Simulation summary

We ran r²SCAN+rVV10 on SiH2Cl2 on unpassivated IrO2(110) (intact molecule, surface coverage 0.83 nm^-2) (remark: the thin slab distorts; at best metastable, as a reacted form is lower in r2SCAN+rVV10) and found that its min. d(Cl–Ir), adsorbate Cl to surface Ir is 2.43 Å, its largest Si-Cl bond length change, adsorbed minus free molecule is 0.053 Å and its largest Si-H bond length change, adsorbed minus free molecule is -0.016 Å.